Calculated properties

At the DFT-LDA level, hexagonal GaInO3 (#194) (biaxial ε∥ = -1.5%, (11-20) plane) (remark: doubtful) shows a hole eff. mass (directional harmonic avg.) of 1.528 m_e.

According to DFT-LDA, AsB2Ga2N3 (#25) has a hole eff. mass (directional harmonic avg.) of 1.066 m_e.

According to DFT-LDA, GaInN6Sc4 (#6) (remark: doubtful) has a hole eff. mass (directional harmonic avg.) of 0.556 m_e.

At the DFT (PBE) level, InGa5Al2N8 (I-4m2) shows a hole eff. mass (directional harmonic avg.) of 0.445 m_e.

At the PW91 level, an ultrathin sheet of AlCuTe2 (uniaxial strain of +1.5% in the sheet plane, transverse to the shortest primitive vector) shows a hole eff. mass (directional harmonic avg.) of 0.396 m_e and a strain energy of 1.443 meV atom⁻¹.

At the DFT (PBEsol) level, AlB3N3P (#8) (remark: doubtful) shows a hole eff. mass (directional harmonic avg.) of 0.391 m_e.

According to DFT-LDA, GeLi2S4Sr (#121) (biaxial ε∥ = +1.6%, (001) plane) has a hole eff. mass (directional harmonic avg.) of 0.700 m_e, a strain energy of 2.836 meV atom⁻¹ and a mean in-plane normal stress in the tension-positive convention of 1.496 GPa.

At the DFT (r2SCAN) level, Au6Cs4S5 (#157) (under 2 GPa pressure) shows a hole eff. mass (directional harmonic avg.) of 2.145 m_e.

According to GLLB-SC, CaMg2Sb2 (#164) (+2.4% strain along the [1-100] axis, no transverse cell relaxation) has a hole eff. mass (directional harmonic avg.) of 0.261 m_e.

At the DFT (PBE) level, HfO6Sr2Zr (#38) (remark: doubtful) shows a hole eff. mass (directional harmonic avg.) of 1.348 m_e.

According to DFT (r2SCAN), ordered Cd0.875Mg0.125Se (#156) has a hole eff. mass (directional harmonic avg.) of 0.339 m_e.

According to GLLB-SC, Cd2HgMgSe4 (#25) (uniaxial [010] strain of +1.5%) has a hole eff. mass (directional harmonic avg.) of 0.297 m_e.